orthorhombic intermetallic Cu11Ga (space group Cmmm) / DFT-r2SCAN / shear modulus: 52.7 GPa / Young's modulus: 142 GPa / Poisson ratio: 0.35 / density: 9.11 g/cm³ / hydrostatic bulk modulus: 158 GPa / universal anisotropy index: 2.1
cubic intermetallic YCo4Ga (space group F-43m) / DFT-r2SCAN / mean Bader charge (Y): 1.55 e / mean Bader charge (Co): -0.37 e / mean Bader charge (Ga): -0.09 e
orthorhombic intermetallic Ag3Al (space group Imm2) / DFT-r2SCAN / interband ε2 (3 eV): 7.9 / interband ε2 (5 eV): 3.8
tetragonal intermetallic VCo2Al3 (space group P4/mmm) / DFT-r2SCAN / interband ε2 (0.5 eV): 21 / interband ε2 (0.75 eV): 21 / interband ε2 (1 eV): 35 / interband ε2 (1.25 eV): 39 / interband ε2 (1.5 eV): 33 / interband ε2 (2 eV): 26
monoclinic sodium samarium actinium telluride Na2SmAcTe4 (space group P2/m) / r2SCAN+rVV10 / distance to the next valence band: 0.00 eV
Sc2CoPt (space group Fm-3m) / DFT-r2SCAN / bulk modulus: 127 GPa
tetragonal CsTi2OTe2 (space group P4/mmm) / r2SCAN+rVV10 / energy of formation: -1.72 eV/atom
K2UBr2Cl4 (space group C2/m) / r2SCAN+U / volume: 33.7 Å³/atom
monoclinic strontium gallium titanium oxide Sr3Ga10TiO20 (space group C2/m) / r2SCAN shifted to the HSE06 gap / refractive index at long wavelengths: 1.81 / electronic permittivity: 3.29 / refractive index at 589 nm: 1.85 / birefringence at long wavelengths: 0.058 / birefringence at 589 nm: 0.064 / Abbe number: 37
monoclinic barium scandium selenide BaScSe3 (space group C2/m) / r2SCAN+rVV10 / volume: 29.1 Å³/atom
cubic intermetallic ScFe5 (space group F-43m) / DFT-r2SCAN / wavelength (dip in reflectance): 500 nm / reflectance (dip in reflectance): 51 %
orthorhombic intermetallic Mn2NiPd6 (space group Fmmm) / DFT-r2SCAN / elastic constant (C44): 84.8 GPa / elastic constant (C55): 87.6 GPa / elastic constant (C66): 93.7 GPa